Simulation summary

α-Al2O3 (space group R-3c), Ir on Al's site, neutral
functional: PBEsol
smallest eigenvalue of the on-site force-constant matrix of Ir: 43.0 eV/Å²
middle eigenvalue of the on-site force-constant matrix of Ir: 46.5 eV/Å²
maximum principal value of the onsite force-constant tensor Φii of the iridium atom: 46.5 eV/Å²

clean RuAl(110) slab, surface Al atom (bonded to 6 Ru and 4 Al, and to Cl of the adsorbate; level with the adsorbate-free surface's top heavy atom) beside reacted AlMe2Cl (split into C2H6Al (on Ru) and Cl (on Al and Ru)), 1.00 nm⁻² coverage
functional: PBEsol ΔSCF on r2SCAN+rVV10 geometries
remark: its lab check passed, but had no case like this; its calibration, in a metal, may not carry over; other products may be lower
BE(Al 2p3/2) relative to the Fermi edge with single-line experimental calibration: 72.43 eV

gaseous ZrBr3⁺, cation of: zirconium tribromide
functional: ωB97M-V//ωB97X-D3(BJ)
spin multiplicity of the lowest electronic state: 1

amorphous form of InGaZnO4, O atom (of a hydroxyl; neighbours Zn at 1.93 Å (which has 4 O), In at 2.13 Å (6 O), Zn at 2.17 Å (5 O); H at 0.979 Å; 0.98 Å from the defect) at interstitial H (charge +1; as a hydroxyl; nearest metals Zn at 2.2 Å, Zn at 2.4 Å, In at 2.5 Å, Ga at 2.7 Å and Ga at 2.8 Å)
functional: LAK ΔSCF on r2SCAN geometries
remark: a learned potential made the glass; without the cell's charged background, about 0.2 eV higher per unit of positive charge
O 1s core-level binding energy shift relative to the O average in the defect-free film: 1.68 eV

methylated amorphous SiO2 (a model of SiOCH), with 2.8 Si-CH3 and 1.4 OH per nm², reaction O-H* + SiH3Me → O-SiH2Me* + H2 (SiH3Me = methylsilane), 1.45 nm² cell
functional: r2SCAN+rVV10
remark: one patch of a glass that a learned potential made; the slab may have a lower form
Bader charge of the reacting O atom at the transition state: -1.55 e
Bader charge of the reacting Si atom at the transition state: 2.90 e

H_i near the interfaces of the HfO2/SiO2/Si(110) stack, 2.7 Å into the amorphous SiO2 from interface 3, the second interface of SiO2 with HfO2, bonded to 1 O at charge +1, bonded to 2 Hf at charge -1
functional: HISS
remark: one site in one model; one charge is only metastable; its depth differs with its charge; the same calculation in HSE06 missed its lab check
+1/0 trap level above the silicon valence band edge: 3.70 eV
0/-1 trap level above the silicon valence band edge: -1.37 eV

the gas-phase dissociative electron attachment e⁻ + Te(iPr)F → TeF⁻ + iPr
functional: PBE0-D3(BJ)//ωB97X-D3(BJ)
remark: not checked against measurements
thermochemical threshold at 0 K: 0.02 eV

MoOF adsorbed on Mo(110)
functional: detailed balance with unit sticking on RPBE//rev-vdW-DF2
remark: the same calculation in rev-vdW-DF2 missed its lab check on binding energies
log₁₀ of the desorption rate coefficient in s⁻¹ at 200 °C: -27.6
log₁₀ of the desorption rate coefficient in s⁻¹ at 300 °C: -19.7
log₁₀ of the desorption rate coefficient in s⁻¹ at 400 °C: -14.1

monoclinic hafnium dioxide (space group P21/c, monoclinic), tellurium at the oxygen position, 4-fold Hf-coordinated O site, mean distance 2.20 Å, total magnetic moment 1 μB for q = +3 and 0 μB for q = +2, metastable configuration for q = +2
functional: r2SCAN
remark: it has rearranged away from the named sites; one charge is never the lowest (negative U); this method missed its lab check
(2+/3+) triple donor level above the valence band: 1.66 eV
(2+/3+) triple donor level below the conduction band: 2.93 eV

fluorinated monoclinic ZrO2(-111), with 18.0 F per nm², ligand transfer F* + AlCl3 → Cl* + AlFCl2, which hands Cl to a top Zr atom (originally bonded to 5 F and 3 O), 1.33 nm² cell
functional: transition-state theory on r2SCAN+rVV10
remark: this method missed its lab check on barriers; a higher saddle may lie on the way; the products lie above the transition state; the starting site has a lower form; the surface is metastable, as it has a lower form
log10(k/s⁻¹) from the adsorbed state at 150 °C: 4.1
log10(k/s⁻¹) from the adsorbed state at 250 °C: 5.7
log10(k/s⁻¹) from the adsorbed state at 350 °C: 6.8

decomposition of adsorbed SiH2I2 to adsorbed SiHI2 and adsorbed H on silicon-terminated tetragonal MoSi2(112) with 16.9 extra silicon atoms preadsorbed per square nanometer, slab area 1.24 × 10⁻¹⁴ cm² per cell
functional: rev-vdW-DF2
remark: the layer has a lower arrangement that the search missed; the surface itself rearranges; counts from the reactant's rearranged layer; a lower path, on which other bonds change too, may exist
r(Si···H) of the scissile bond in the transition structure: 1.58 Å
absolute value of the transition-state imaginary frequency, frozen slab: 224 cm⁻¹
Q_ads^TS (Bader, net): -0.15 e
zero-point vibrational energy correction to the forward reaction barrier: -0.08 eV

one H substituting for O in amorphous In-Ga-Zn oxide (In:Ga:Zn = 5:1:3), averaged across sites
functional: HSE06 + transition-state theory with r2SCAN prefactors
remark: a learned potential made the glass; not checked against measurements; in r2SCAN it would probably ionise first at some sites
log10 of the hop rate (s⁻¹) for the lowest-barrier jump of metal-bound H to form a hydroxyl, charge state +1, 100 °C: -3.1
log10 of the hop rate (s⁻¹) for the lowest-barrier jump of metal-bound H to form a hydroxyl, charge state +1, 250 °C: 1.5
log10 of the hop rate (s⁻¹) for the lowest-barrier jump of metal-bound H to form a hydroxyl, charge state +1, 400 °C: 4.1